Calculated properties

r²SCAN+rVV10 gives P42/mnm IrO2(110) on Fm-3m Cu(100), fit 4 a work of interfacial separation of 2.56 J m⁻², a minimum distance across the interface d_min of 1.88 Å and a junction contact potential of 1.51 eV.
r²SCAN+rVV10 gives NbB2(10-11) (P6/mmm)/Al2O3(100) (C2/m) (remark: this method failed a lab check: work of separation) a work of interfacial separation of 0.746 J m⁻².